Calculated properties

| Compound | Case | Theory | Remark | Result |
|---|---|---|---|---|
| CH3CH(CH3)OH(ads) → CH3CH(CH3)O(ads) + H(ads) on Ir(111) at a PF3 precoverage of 2.9 nm⁻² | slab area 1.03 × 10⁻¹⁴ cm² per cell | r²SCAN+rVV10//rev-vdW-DF2 | the same calculation in rev-vdW-DF2 missed its lab check on clean surfaces' barriers | activation barrier from the adsorbed reactant 0.78 eV; energy of the transition state less that on the clean surface, both relative to the gas -0.01 eV |
| N2H4(a) → 2 NH2(a) over Rh(100) | - | RPBE//rev-vdW-DF2 | - | activation barrier from the adsorbed reactant 0.36 eV; energy of the transition state relative to the gas-phase reactant -0.39 eV |
| the reaction RuCl2(CO)3* → RuCl2(CO)2* + CO* on Ru(0001) precovered with 7.9 NH per nm² | 1.02 nm² cell | r²SCAN+rVV10//rev-vdW-DF2 | the same calculation in rev-vdW-DF2 missed its lab check on clean surfaces' barriers; the layer rearranges into a higher form than its reference, and a lower one may exist; the barrier may be too high, as the path starts above the reactants' lowest state | activation barrier from the adsorbed reactant 0.39 eV |